DFT results

PBEsol ΔSCF on r²SCAN+rVV10 geometries predicts that a C atom (bonded to H and 2 C, and to Ir of the surface; one of 2 alike) of intact adsorbed Pt(MeCp)Me3 on bare (111)-oriented iridium surface (coverage = 0.98/nm2) (remark: its lab check passed, but had no case like this) has a core-level C 1s binding energy (from the Fermi level, calibrated to one measured line) of 284.04 eV. PBEsol ΔSCF on r²SCAN+rVV10 geometries gives a C atom (in C3H7Cl2Si; bonded to 3 H and C) of reacted Si(nPr)Cl3 (split into C3H7Cl2Si (on O) and Cl (on Si)) on dried amorphous SiO2, with strained, exposed Si and 1.4 free OH per nm² (coverage 0.69 per nm²) (remark: its lab check passed, but had no case like this; one small patch, and a learned potential made the glass; the surface is metastable, as it has a lower form; other products may be lower) a core-level C 1s binding energy (from the vacuum level of the adsorbate-free surface, calibrated to one measured line) of 290.44 eV. HSE06 ΔSCF on r²SCAN+rVV10 geometries gives a C atom (bonded to H, O and C, and to O of the surface) of intact adsorbed MeCHO on amorphous HfO₂ with 6.7 OH groups/nm² (coverage = 0.84/nm2) (remark: its lab check passed, but had no case like this; one small patch, and a learned potential made the glass; a bond of the surface opens) a core-level C 1s binding energy (from the vacuum level of the adsorbate-free surface, calibrated to one measured line) of 292.50 eV. RPBE ΔSCF on r²SCAN+rVV10 geometries gives a C atom (in C8H10O2Ru; bonded to 2 H, C and Ru; one of 2 alike) of the adsorbed product of the step Ru(dmbd)(CO)3 → Ru(dmbd)(CO)2* + CO* (dmbd = 2,3-dimethylbutadiene) on clean TiN(100) (coverage = 0.86/nm2) (remark: its lab check passed, but had no case like this; the product may have lower forms; the hole is probably overscreened in this small cell; a charge-transfer final state, so the main line may lie higher) a core-level C 1s binding energy (from the Fermi level, calibrated to one measured line) of 283.94 eV. PBEsol ΔSCF on r²SCAN+rVV10 geometries predicts that a C atom (in CH3N; bonded to 3 H and N) of the adsorbed product of the step NMe2* → NMe* + CH3* (earlier: NMe2 is adsorbed alone) on bare (110)-oriented molybdenum surface (coverage = 0.89/nm2) (remark: its lab check passed, but had no case like this; the product may have lower forms) has a core-level C 1s binding energy (from the Fermi level, calibrated to one measured line) of 285.21 eV. PBEsol ΔSCF on r²SCAN+rVV10 geometries predicts that a C atom (in C8H8O2Ru; bonded to 2 H and 2 C; one of 2 alike) of reacted tricarbonyl(1,3-cyclohexadiene)ruthenium (split into C8H8O2Ru (on W) and CO (on W)) on bare W(110) (coverage 0.88 per nm²) (remark: its lab check passed, but had no case like this; other products may be lower; a charge-transfer final state, so the main line may lie higher) has a core-level C 1s binding energy (from the Fermi level, calibrated to one measured line) of 284.57 eV. HSE06 ΔSCF on r²SCAN+rVV10 geometries predicts that a C atom (in C13H17HfO; bonded to 3 C and Hf) of the adsorbed product of the step O-H* + Hf(MeCp)2Me(OMe) → O-Hf(MeCp)2(OMe)* + CH4 on hydroxylated α-Al₂O₃(0001) termination with 15.3 μ-OH/nm² (coverage = 0.73/nm2) (remark: its lab check passed, but had no case like this; the product may have lower forms) has a core-level C 1s binding energy (from the vacuum level of the adsorbate-free surface, calibrated to one measured line) of 288.63 eV. HSE06 ΔSCF on r²SCAN+rVV10 geometries predicts that a C atom (bonded to 3 H and In; one of 2 alike) of gaseous (3-dimethylaminopropyl)dimethylindium (InMe2(dmp)) (free molecule) (remark: its lab check passed, but lacked some of these elements) has a core-level C 1s binding energy (from the vacuum level, calibrated to one measured line) of 288.76 eV and a core-level C 1s binding-energy shift (relative to C bonded to 4 H in gaseous CH4) of -2.08 eV. r²SCAN ΔSCF on r²SCAN+rVV10 geometries predicts that a C atom (in CO; bonded to O, and to Ru of the surface) of reacted W(CO)6 (split into C5O5W (on Ru) and CO (on Ru)) on (0001) face of ruthenium with 25% of its hcp hollows filled by oxygen in a 2×2 superstructure (coverage = 0.99/nm2) (remark: its lab check passed, but had no case like this; other products may be lower) has a core-level C 1s binding energy (from the Fermi level, calibrated to one measured line) of 285.60 eV. PBEsol ΔSCF on r²SCAN+rVV10 geometries predicts that a C atom (bonded to H, C and N, and to Rh of the surface; one of 2 alike) of intact adsorbed pyrrole on bare (111)-oriented rhodium surface (coverage = 1.01/nm2) (remark: its lab check passed, but had no case like this) has a core-level C 1s binding energy (from the Fermi level, calibrated to one measured line) of 285.38 eV. RPBE ΔSCF on r²SCAN+rVV10 geometries predicts that a C atom (bonded to H, 2 C and Ru; C-C 1.42 to 1.43 Å, C-Ru 2.22 Å; one of 3 alike) of intact adsorbed Ru(EtCp)2 on bare RuAl(110) (coverage 1.00 per nm²) (remark: its lab check passed, but had no case like this; partly dissociated, with a bond stretched by over 18%; at best metastable, as a reacted form is lower; a charge-transfer final state, so the main line may lie higher) has a core-level C 1s binding energy (from the Fermi level, calibrated to one measured line) of 284.83 eV. r²SCAN ΔSCF on r²SCAN+rVV10 geometries predicts that a C atom (bonded to H and 3 C; one of 3 alike) of gaseous triisobutylaluminium (Al(iBu)3) (free molecule) (remark: its lab check passed, but lacked some of these elements) has a core-level C 1s binding energy (from the vacuum level, calibrated to one measured line) of 290.37 eV, a core-level C 1s binding-energy shift (relative to C bonded to 4 H in gaseous CH4) of -0.47 eV, an initial-state part of the C 1s shift (relative to C bonded to 4 H in gaseous CH4) of 0.72 eV and a final-state (screening) part of the C 1s shift (relative to C bonded to 4 H in gaseous CH4) of -1.19 eV. HSE06 ΔSCF on r²SCAN+rVV10 geometries predicts that a C atom (in C3H9Si; bonded to 3 H and Si; one of 3 alike) of reacted SiMe3(NHSiMe3) (split into C3H9Si (on Si) and C3H10NSi (on Si)) on bare Si(100), with buckled dimers (p(2×2)) (coverage 0.85 per nm²) (remark: its lab check passed, but had no case like this; other products may be lower) has a core-level C 1s binding energy (from the vacuum level of the adsorbate-free surface, calibrated to one measured line) of 289.15 eV. HSE06 ΔSCF on r²SCAN+rVV10 geometries gives a C atom (bonded to O and Cr; one of 6 alike) of gaseous hexacarbonylchromium (Cr(CO)6) (free molecule) a core-level C 1s binding energy (from the vacuum level, calibrated to one measured line) of 293.93 eV and a core-level C 1s binding-energy shift (relative to C bonded to 4 H in gaseous CH4) of 3.09 eV. r²SCAN ΔSCF on r²SCAN+rVV10 geometries predicts that a C atom (in C3H9HfO3; bonded to 3 H and O; one of 3 alike) of the adsorbed product of the step N-H* + Hf(OMe)4 → N-Hf(OMe)3* + MeOH on β-Si₃N₄(0001) surface with 6.0 NH₂ and 6.0 NH groups per nm² (coverage = 0.67/nm2) (remark: its lab check passed, but had no case like this; the product may have lower forms) has a core-level C 1s binding energy (from the vacuum level of the adsorbate-free surface, calibrated to one measured line) of 289.99 eV.